Relaxed structures from a DFT study of SiCHCH2 adsorbed on Al/Cu-terminated θ-CuAl2(101)

They can include metastable forms and reference structures, such as a clean host or a free molecule. Learned potentials proposed many of the starting structures, and made any amorphous part.

A slab (Al48C2Cu24H3Si), relaxed in rev-vdW-DF2 with the first 30 atoms held:
78
Lattice="12.0884 0 0 -3.0221 11.6434 0 0 0 22.5" pbc="T T F"
Al 3.979 2.763 6
Al 10.023 2.763 6
Al 0.957 6.644 6
Al 7.001 6.644 6
Al -2.065 10.525 6
Al 3.979 10.525 6
Cu 0 1.254 6.348
Cu 6.044 1.254 6.348
Cu 3.022 5.135 6.348
Cu 9.066 5.135 6.348
Cu 0 9.016 6.348
Cu 6.044 9.016 6.348
Al 0.957 3.626 6.696
Al 7.001 3.626 6.696
Al 3.979 7.507 6.696
Al 10.023 7.507 6.696
Al 0.957 11.388 6.696
Al 7.001 11.388 6.696
Al 2.065 1.235 7.896
Al 8.11 1.235 7.896
Al -0.957 5.116 7.896
Al 5.088 5.116 7.896
Al 2.065 8.997 7.896
Al 8.11 8.997 7.896
Cu 3.022 3.607 8.244
Cu 9.066 3.607 8.244
Cu 0 7.488 8.244
Cu 6.044 7.488 8.244
Cu 3.022 11.369 8.244
Cu 9.066 11.369 8.244
Al 5.08 2.093 8.632
Al 11.098 2.057 8.596
Al 2.047 5.96 8.593
Al 8.085 5.96 8.581
Al -0.964 9.857 8.577
Al 5.093 9.867 8.592
Al 0.957 3.579 9.748
Al 10.019 7.432 9.729
Al 3.985 7.471 9.735
Al 7.026 3.608 9.758
Al 0.958 11.335 9.754
Al 7.052 11.315 9.786
Cu -0.027 5.914 10.138
Cu 6.019 5.937 10.139
Cu 9.084 9.788 10.118
Cu 2.971 2.043 10.155
Cu 9.043 2.01 10.165
Cu 3.022 9.825 10.154
Al 10.085 4.31 10.381
Al 3.93 4.396 10.495
Al 7.047 8.234 10.463
Al 0.964 8.287 10.475
Al 0.887 0.503 10.572
Al 7.019 0.501 10.563
Al 5.064 9.686 11.628
Al 5.005 2.023 11.703
Al 1.988 5.895 11.662
Al -1.006 9.758 11.66
Al 7.966 5.921 11.835
Al 11.053 1.929 11.854
Cu 9.137 0.316 12.049
Cu 3.018 0.427 12.035
Cu 5.949 4.353 11.997
Cu 3.013 8.196 12.019
Cu 9.118 8.158 11.995
Cu -0.039 4.335 12.102
Al 1.673 2.563 12.326
Al 7.666 2.671 12.272
Al 4.657 6.439 12.346
Al -1.055 6.727 12.326
Al 1.66 10.303 12.329
Al 7.7 10.096 12.355
Si 9.796 4.496 12.902
C 10.013 1.743 13.693
C 9.064 2.936 13.7
H 9.531 0.845 14.136
H 10.932 1.866 14.304
H 8.61 3.187 14.675

A slab (Al48C2Cu24H3Si), relaxed in rev-vdW-DF2 with the first 30 atoms held:
78
Lattice="12.0884 0 0 -3.0221 11.6434 0 0 0 22.5" pbc="T T F"
Al 3.979 2.763 6
Al 10.023 2.763 6
Al 0.957 6.644 6
Al 7.001 6.644 6
Al -2.065 10.525 6
Al 3.979 10.525 6
Cu 0 1.254 6.348
Cu 6.044 1.254 6.348
Cu 3.022 5.135 6.348
Cu 9.066 5.135 6.348
Cu 0 9.016 6.348
Cu 6.044 9.016 6.348
Al 0.957 3.626 6.696
Al 7.001 3.626 6.696
Al 3.979 7.507 6.696
Al 10.023 7.507 6.696
Al 0.957 11.388 6.696
Al 7.001 11.388 6.696
Al 2.065 1.235 7.896
Al 8.11 1.235 7.896
Al -0.957 5.116 7.896
Al 5.088 5.116 7.896
Al 2.065 8.997 7.896
Al 8.11 8.997 7.896
Cu 3.022 3.607 8.244
Cu 9.066 3.607 8.244
Cu 0 7.488 8.244
Cu 6.044 7.488 8.244
Cu 3.022 11.369 8.244
Cu 9.066 11.369 8.244
Al 5.044 2.06 8.587
Al 11.125 2.1 8.63
Al 2.051 5.951 8.59
Al 8.107 5.969 8.582
Al -0.99 9.838 8.567
Al 5.069 9.855 8.595
Al 7.004 3.579 9.744
Al 3.965 7.446 9.731
Al 10.045 7.455 9.748
Al 0.972 11.294 9.692
Al 1.001 3.584 9.79
Al 6.991 11.344 9.761
Cu 0.011 5.918 10.146
Cu 6.043 5.947 10.107
Cu 3.01 9.812 10.146
Cu 9.028 9.799 10.147
Cu 3.011 2.023 10.226
Cu 8.984 2.04 10.161
Al 4.096 4.301 10.384
Al 0.919 0.472 10.48
Al 10.011 4.39 10.481
Al 1.017 8.213 10.488
Al 6.995 8.295 10.48
Al 6.828 0.556 10.599
Al 8.09 5.92 11.619
Al -1.005 9.627 11.607
Al 10.972 2.005 11.693
Al 5.008 9.752 11.675
Cu 3 0.233 11.896
Al 1.968 5.851 11.89
Cu 9.002 0.413 12.033
Cu -0.061 4.318 12.002
Cu 6.123 4.428 12.046
Cu 3.035 8.157 12.018
Cu 9.058 8.193 12.031
Al 4.841 2.054 12.141
Al 1.468 2.422 12.329
Al 5.014 6.769 12.29
Al 7.673 10.296 12.344
Al 7.64 2.525 12.351
Al -1.347 6.435 12.354
Al 1.667 10.204 12.352
Si 3.909 4.525 12.945
C 3.834 2.827 13.786
C 2.452 2.247 14.073
H 2.518 1.214 14.457
H 4.511 2.87 14.661
H 1.877 2.835 14.814

A slab (Al48C2Cu24H3Si), relaxed in rev-vdW-DF2 with the first 30 atoms held:
78
Lattice="12.0884 0 0 -3.0221 11.6434 0 0 0 22.5" pbc="T T F"
Al 3.979 2.763 6
Al 10.023 2.763 6
Al 0.957 6.644 6
Al 7.001 6.644 6
Al -2.065 10.525 6
Al 3.979 10.525 6
Cu 0 1.254 6.348
Cu 6.044 1.254 6.348
Cu 3.022 5.135 6.348
Cu 9.066 5.135 6.348
Cu 0 9.016 6.348
Cu 6.044 9.016 6.348
Al 0.957 3.626 6.696
Al 7.001 3.626 6.696
Al 3.979 7.507 6.696
Al 10.023 7.507 6.696
Al 0.957 11.388 6.696
Al 7.001 11.388 6.696
Al 2.065 1.235 7.896
Al 8.11 1.235 7.896
Al -0.957 5.116 7.896
Al 5.088 5.116 7.896
Al 2.065 8.997 7.896
Al 8.11 8.997 7.896
Cu 3.022 3.607 8.244
Cu 9.066 3.607 8.244
Cu 0 7.488 8.244
Cu 6.044 7.488 8.244
Cu 3.022 11.369 8.244
Cu 9.066 11.369 8.244
Al 5.034 2.076 8.584
Al 11.102 2.092 8.569
Al 2.058 5.974 8.58
Al 8.078 5.956 8.566
Al -0.984 9.836 8.599
Al 5.128 9.868 8.647
Al 0.951 3.592 9.721
Al 6.994 3.573 9.716
Al 10.034 7.41 9.705
Al 3.989 7.455 9.749
Al 0.972 11.319 9.779
Al 7.049 11.367 9.849
Cu -0.004 5.924 10.136
Cu 6.021 5.928 10.137
Cu 3.037 9.809 10.139
Cu 9.058 9.796 10.147
Cu 2.97 2.028 10.184
Cu 9.08 2.057 10.177
Al 0.837 0.645 10.343
Al 7.005 0.512 10.504
Al 3.954 4.402 10.492
Al 10.05 4.351 10.522
Al 7.014 8.223 10.51
Al 0.99 8.255 10.507
Al 5.065 2.041 11.594
Al 8.068 5.825 11.624
Al 2.011 5.877 11.681
Al -0.996 9.728 11.655
Al 5.044 9.757 11.699
Cu 9.11 8.108 11.948
Al 10.943 2.113 12.04
Cu 0.006 4.344 12.036
Cu 6.009 4.342 12.012
Cu 3.054 8.172 12.027
Cu 3.166 0.423 12.131
Cu 8.984 0.46 12.071
Al 7.674 2.633 12.279
Al 1.722 2.687 12.302
Al -1.348 6.388 12.335
Al 4.693 6.422 12.335
Al 7.734 10.171 12.328
Al 1.757 10.251 12.357
Si 0.96 0.335 12.822
C 8.479 11.427 13.736
C 10.536 0.979 13.781
H 9.525 0.673 14.135
H 10.823 1.775 14.498
H 8.707 10.945 14.702

A slab (Al48C2Cu24H3Si), relaxed in rev-vdW-DF2 with the first 30 atoms held:
78
Lattice="12.0884 0 0 -3.0221 11.6434 0 0 0 22.5" pbc="T T F"
Al 3.979 2.763 6
Al 10.023 2.763 6
Al 0.957 6.644 6
Al 7.001 6.644 6
Al -2.065 10.525 6
Al 3.979 10.525 6
Cu 0 1.254 6.348
Cu 6.044 1.254 6.348
Cu 3.022 5.135 6.348
Cu 9.066 5.135 6.348
Cu 0 9.016 6.348
Cu 6.044 9.016 6.348
Al 0.957 3.626 6.696
Al 7.001 3.626 6.696
Al 3.979 7.507 6.696
Al 10.023 7.507 6.696
Al 0.957 11.388 6.696
Al 7.001 11.388 6.696
Al 2.065 1.235 7.896
Al 8.11 1.235 7.896
Al -0.957 5.116 7.896
Al 5.088 5.116 7.896
Al 2.065 8.997 7.896
Al 8.11 8.997 7.896
Cu 3.022 3.607 8.244
Cu 9.066 3.607 8.244
Cu 0 7.488 8.244
Cu 6.044 7.488 8.244
Cu 3.022 11.369 8.244
Cu 9.066 11.369 8.244
Al 5.06 2.077 8.582
Al 11.116 2.081 8.572
Al 2.028 5.955 8.588
Al 8.089 5.962 8.567
Al -0.993 9.832 8.602
Al 5.089 9.85 8.607
Al 0.982 3.543 9.733
Al 6.998 3.57 9.749
Al 10.04 7.443 9.748
Al 0.97 11.319 9.736
Al 7.023 11.37 9.731
Al 3.975 7.433 9.751
Cu 3.001 2.018 10.134
Cu 9.034 2.05 10.126
Cu 6 5.911 10.13
Cu 3.017 9.792 10.124
Cu -0.015 5.919 10.162
Cu 9.042 9.8 10.2
Al 0.971 0.429 10.549
Al 6.974 0.51 10.477
Al 10.087 4.304 10.474
Al 3.962 4.36 10.504
Al 6.982 8.242 10.508
Al 0.942 8.277 10.506
Al 11.071 1.941 11.64
Al 8.035 5.766 11.562
Al 2.005 5.868 11.646
Al 5.027 1.994 11.655
Al 4.997 9.786 11.678
Al -0.972 9.766 11.763
Cu 3.079 0.414 12.028
Cu 9.001 0.459 11.985
Cu 0.065 4.21 11.989
Cu 6.024 4.294 12.028
Cu 9.015 8.063 11.971
Cu 3.029 8.178 12.021
Al 1.673 2.45 12.338
Al 7.679 2.528 12.343
Al -1.362 6.185 12.327
Al 4.656 6.377 12.335
Al 1.74 10.315 12.329
Al 7.646 10.361 12.279
Si -1.43 8.245 13.764
C 8.861 8.594 14.076
C 8.351 9.966 14.177
H 9.132 10.743 14.256
H 8.184 7.82 14.461
H 7.545 10.137 14.903

A slab (Al48C2Cu24H3Si), relaxed in rev-vdW-DF2 with the first 30 atoms held:
78
Lattice="12.0884 0 0 -3.0221 11.6434 0 0 0 22.5" pbc="T T F"
Al 3.979 2.763 6
Al 10.023 2.763 6
Al 0.957 6.644 6
Al 7.001 6.644 6
Al -2.065 10.525 6
Al 3.979 10.525 6
Cu 0 1.254 6.348
Cu 6.044 1.254 6.348
Cu 3.022 5.135 6.348
Cu 9.066 5.135 6.348
Cu 0 9.016 6.348
Cu 6.044 9.016 6.348
Al 0.957 3.626 6.696
Al 7.001 3.626 6.696
Al 3.979 7.507 6.696
Al 10.023 7.507 6.696
Al 0.957 11.388 6.696
Al 7.001 11.388 6.696
Al 2.065 1.235 7.896
Al 8.11 1.235 7.896
Al -0.957 5.116 7.896
Al 5.088 5.116 7.896
Al 2.065 8.997 7.896
Al 8.11 8.997 7.896
Cu 3.022 3.607 8.244
Cu 9.066 3.607 8.244
Cu 0 7.488 8.244
Cu 6.044 7.488 8.244
Cu 3.022 11.369 8.244
Cu 9.066 11.369 8.244
Al 5.048 2.069 8.579
Al 11.118 2.086 8.601
Al 2.07 5.968 8.628
Al 8.102 5.959 8.592
Al -0.992 9.835 8.603
Al 5.088 9.836 8.619
Al 6.985 3.562 9.729
Al 0.975 3.58 9.766
Al 4.023 7.441 9.831
Al 10.019 7.465 9.816
Al 0.977 11.319 9.771
Al 6.996 11.335 9.783
Cu 9.037 2.081 10.111
Cu 6.025 5.902 10.123
Cu 3.008 2.044 10.152
Cu -0.013 5.933 10.153
Cu 3.042 9.807 10.177
Cu 9.049 9.838 10.209
Al 7.091 8.265 10.391
Al 1.001 0.533 10.459
Al 6.992 0.545 10.482
Al 3.963 4.397 10.536
Al 10.035 4.408 10.467
Al 1.005 8.231 10.51
Al 11.057 2.107 11.641
Al -0.974 9.733 11.622
Al 5.025 1.983 11.661
Al 8.015 5.822 11.678
Al 2.056 5.894 11.702
Al 5.089 9.881 11.745
Cu 3.039 0.414 12.045
Cu 9.059 0.518 11.987
Cu 0.05 4.32 12.044
Cu 6.025 4.275 12.009
Cu 3.073 8.184 12.057
Cu 9.076 8.156 12.139
Al 7.692 2.551 12.331
Al -1.351 6.365 12.35
Al 8.271 11.119 12.313
Al 1.708 2.543 12.369
Al 4.882 6.476 12.428
Al 1.67 10.266 12.374
Si 6.692 8.204 12.95
C 8.149 8.859 13.884
C 8.445 10.326 14.127
H -2.637 10.463 14.558
H 8.455 8.17 14.687
H 7.72 10.812 14.805
